Q: What does EAM (force field) give for Ti₄Co₃Pd [#166]?
A: The softest optical mode frequency at q = 0 (negative if unstable) is 88.89 cm^-1.